Computed values

As2 In7 Sb5 (R3m, no. 160), +1.5% uniaxial strain along [11-20] / r²SCAN / V/N: 33.5 Å3/atom
Cd3 O4 Zn1 (P-43m, no. 215) / PBEsol / lowest optical-branch frequency at the BZ center (negative for an imaginary mode): 72.80 cm^-1
χ-WCo3, +1.5% biaxial strain in the (10-10) plane / r²SCAN / lowest optical-branch frequency at the BZ center (negative for an imaginary mode): 89.89 cm^-1
Al1 Rh1 Ta1 (Imma, no. 74) / r²SCAN / volumetric mass density: 11.38 g cm⁻³ / mean NN distance: 2.628 Å / a-axis lattice constant: 5.056 Å / unit-cell parameter b: 5.207 Å / lattice parameter c: 6.892 Å / average Rh-site bond length (6 nearest neighbors): 2.536 Å
Hg1 Sb4 Sn2 Zn1 (I-4, no. 82), at 4.5 GPa / Hartree-Fock+SOC / V/N: 32.1 Å3/atom
Au5AgAl (P4/mmm) / r²SCAN+rVV10 (remark: doubtful) / DOS within ~0.2 eV of EF: 0.297 states/eV per atom
ScTaGa (P4/nmm) / r²SCAN (remark: doubtful) / DOS within ~0.2 eV of EF: 0.454 states/eV per atom
Ba2P2O7 (C2/m), on the lattice of Sr2P2O7 / HSE06+BSE / lowest direct exciton binding energy: 0.923 eV / spectral position of the lowest-energy bright exciton: 5.812 eV / RI at 589 nm (incl. excitons): 1.792